Calculated properties

crystal & symmetry & measured & functional & result \\
\hline
Sc3Sb2Se & C2/m & - & r²SCAN+rVV10 & density 5.39 g/cm³; decomposition energy ΔEd (compound minus competing phases) 18 meV per atom; E_coh 4.84 eV/atom; Fermi-level density of states 0.35 per eV per atom \\
MgCd3S4 & P-43m & - & r²SCAN+rVV10 & density 4.17 g/cm³; decomposition energy ΔEd (compound minus competing phases) 17 meV per atom; E_coh 3.26 eV/atom \\
Au4Pd2Sr & I4/mmm & - & r2SCAN meta-GGA & density 13.46 g/cm³; decomposition energy ΔEd (compound minus competing phases) 18 meV per atom; E_coh 3.82 eV/atom; Fermi-level density of states 0.33 per eV per atom \\
Sc5SiTe4 & R-3m & - & r²SCAN+rVV10 & density 5.20 g/cm³; decomposition energy ΔEd (compound minus competing phases) 13 meV per atom; E_coh 4.86 eV/atom; Fermi-level density of states 0.49 per eV per atom \\
Lu2SiO5 & P21/c & Lu2SiO5 (C2/c): density = 7.4 g/cm³ (Ce-activated scintillator) & r2SCAN meta-GGA & density 7.83 g/cm³; decomposition energy ΔEd (compound minus competing phases) 19 meV per atom; E_coh 7.04 eV/atom \\
CuY2S & Cmcm & - & r2SCAN meta-GGA & density 5.27 g/cm³; decomposition energy ΔEd (compound minus competing phases) -13 meV per atom; E_coh 5.05 eV/atom; Fermi-level density of states 0.50 per eV per atom \\
Fe4Cu3SmO12 & Im-3 & - & r2SCAN meta-GGA & density 6.45 g/cm³; decomposition energy ΔEd (compound minus competing phases) -4 meV per atom; Fermi-level density of states 0.17 per eV per atom \\
magnesium aluminate spinel & Fd-3m & density = 3.58 g/cm³ (293 K) & r²SCAN+U & density 3.58 g/cm³; decomposition energy ΔEd (compound minus competing phases) -41 meV per atom \\